DFT results

According to ωB97M-V//ωB97X-D3(BJ), the gas-phase dissociative electron attachment e⁻ + ZnEt(SiMe3) → ZnEt + SiMe3⁻ (remark: not checked against measurements) has a thermochemical threshold energy at 0 K of 1.98 eV.
According to B2GP-PLYP-D3(BJ)//ωB97X-D3(BJ), the gas-phase dissociative ionization e⁻ + AlH(AsH3) → AlH + AsH3⁺ + 2 e⁻ (remark: not checked against measurements; the neutral has a lower form) has a thermochemical threshold energy at 0 K of 9.85 eV.
According to PBE0-D3(BJ)//ωB97X-D3(BJ), the appearance of Cl⁺ from gaseous YCl<sub>3</sub> under electron impact (co-products: YCl<sub>2</sub> + 2 e⁻) (remark: not checked against measurements) has a thermochemical threshold energy at 0 K of 18.21 eV.
According to PBE0-D3(BJ)//ωB97X-D3(BJ), the reaction Cd(OH)<sub>2</sub>(g) + e⁻ → Cd(OH)(g) + OH⁺(g) + 2e⁻ (remark: not checked against measurements) has a thermochemical threshold energy at 0 K of 16.30 eV.
At the B2GP-PLYP-D3(BJ)//ωB97X-D3(BJ) level, the gas-phase ion-pair formation e⁻ + AlBr3(NCMe) → AlBr2(NCMe)⁺ + Br⁻ + e⁻ (NCMe: acetonitrile) (remark: not checked against measurements) shows a thermochemical threshold energy at 0 K of 6.91 eV.
At the B2GP-PLYP-D3(BJ)//ωB97X-D3(BJ) level, the gas-phase dissociative electron attachment e⁻ + AlCl2(OPh) → AlCl(OPh) + Cl⁻ (remark: not checked against measurements) shows a thermochemical threshold energy at 0 K of 1.44 eV.
According to CCSD(T)//ωB97X-D3(BJ), the gas-phase dissociative electron attachment e⁻ + HfCl3(OH) → HfCl2(OH) + Cl⁻ (remark: not checked against measurements) has a thermochemical threshold energy at 0 K of 1.72 eV.
According to PBE0-D3(BJ)//ωB97X-D3(BJ), the gas-phase dissociative electron attachment e⁻ + EtCOMe → CH3C(O)CH2 + CH3⁻ (parent molecule: 2-butanone) (remark: not checked against measurements) has a thermochemical threshold energy at 0 K of 3.55 eV.